First-principles data

Crystal, Symmetry, Functional, Result
C17H16N2O5, Cc, r²SCAN+rVV10, energy separation between the two highest valence bands 0.00 eV
triclinic C14H15N5O4, #2, r²SCAN+rVV10, n(N 2p) per atom summed over filled states 3.1; occupied N 2p band center relative to the valence band maximum -6.25 eV
FePd5Pt6, Cmmm, r2SCAN, Pd–Pt nearest-neighbor distance 2.69 Å; Fe–Pt nearest-neighbor distance 2.72 Å; distance between nearest palladium atoms 2.74 Å
tetragonal SnAl3Ag12, #123, r2SCAN, formation enthalpy 0.0 eV atom⁻¹
tetragonal TaCrCuO6, #102, r²SCAN+U, formation enthalpy -2.0 eV atom⁻¹
monoclinic MoW, #12, r2SCAN, shear modulus G 144 GPa; elastic modulus 371 GPa; Poisson's ratio 0.29; mass density 14.7 g/cm^3; K 296 GPa; Ranganathan–Ostoja-Starzewski anisotropy index 0.10
orthorhombic SrSe2, #62, r²SCAN+rVV10, mh* along b 0.22 m_e; hole effective mass along c 1.2 m_e; effective mass of holes in the a direction 1.3 m_e
orthorhombic Zn2Au2PdLa, #65, r2SCAN, formation enthalpy -0.6 eV atom⁻¹
Cs3LiPa3Se8, R-3m, r²SCAN+rVV10, size of the Li NMR quadrupolar coupling CQ 0.026 MHz; highest Li NQR frequency 0.013 MHz
tetragonal V2BiGdO8, #119, r²SCAN + SOC, spin-only magnetisation 0.48 T
monoclinic Rh3Hf2, #12, r2SCAN, interband contribution to ε2 at 3 eV 17; interband contribution to ε2 at 5 eV 14
monoclinic Be2CeBa2As4, #12, r²SCAN+rVV10, formation enthalpy -1.1 eV atom⁻¹
cubic NiLaSb, #216, r²SCAN shifted to the HSE06 gap, "α_dir(589 nm) 52 per μm; ideal solar cell efficiency η (thickness L = 0.5 μm, direct absorption) 10.8 %"
trigonal Gd2H2ICl3, #156, r²SCAN+rVV10, n(Gd 5d) per atom summed over filled states 1.9; n(Gd 4f) per atom summed over filled states 7.1; occupied Gd 4f band center relative to the valence band maximum -4.30 eV; n(H 1s) per atom summed over filled states 1.2; occupied H 1s band center relative to the valence band maximum -2.64 eV; n(I 5p) per atom summed over filled states 5.2
orthorhombic SnSc2O, #62, r2SCAN, bulk modulus B 80 GPa
rhombohedral AlRu3Sc4, #166, r2SCAN, unscreened plasma energy of the conduction electrons 3.62 eV; lowest volume plasmon energy Ep 13.06 eV; localised surface plasmon Q factor (−ε1/ε2) for 633 nm light 0.08; solar absorptivity of the opaque material 43 %; visible light transmission (VLT) through a 10 nm film 32 %; width of the photon-energy range with hyperbolic dispersion 0.00 eV
monoclinic Eu2CaSbO6, #14, r2SCAN, n(Sb 5p) per atom summed over filled states 1.0; Sb 5p-band center vs. EF (occupied states) -6.17 eV; n(O 2p) per atom summed over filled states 5.0; O 2p-band center vs. EF (occupied states) -3.91 eV
orthorhombic Al3Cu2PdZr2Hf, #38, r2SCAN, unscreened plasma frequency 2.64 eV; RMS Fermi velocity 3.28 ×10⁵ m/s; electrical resistivity times electron MFP 24.6 ×10⁻¹⁶ Ω m²; lowest free-carrier plasma energy 1.92 eV; ħω_p (max) 3.61 eV; best-axis ρλ 14.3 ×10⁻¹⁶ Ω m²
orthorhombic Zn2AgLa, #63, r2SCAN, ρλ figure of merit along the worst transport axis 19.0 ×10⁻¹⁶ Ω m²
tetragonal Fe2ZrSiP, #107, r2SCAN, Zr-4d N(EF) per eV per Zr atom 0.62; Fe-3d N(EF) per eV per Fe atom 0.74; Si-3p N(EF) per eV per Si atom 0.083; P-3p N(EF) per eV per P atom 0.068
monoclinic RbCdS3C3N3, #14, r²SCAN shifted to the HSE06 gap, refractive index in the long-wavelength limit 1.83; high-frequency dielectric constant 3.34; refractive index at 589 nm 1.88; zero-frequency electronic birefringence Δn(0) 0.200; Δn(589 nm) 0.221; V-number 23
orthorhombic Ni6Co2Cr, #69, r2SCAN, distance between nearest cobalt atoms 2.39 Å; Co–Ni nearest-neighbor distance 2.44 Å; distance between nearest nickel atoms 2.46 Å; Cr–Ni nearest-neighbor distance 2.48 Å
monoclinic Y6Si2TeSe3, #12, r²SCAN+rVV10, calculated band gap 0.0 eV
tetragonal Pu2HgO2, #139, r2SCAN, DOS at the Fermi level 0.72 per eV per atom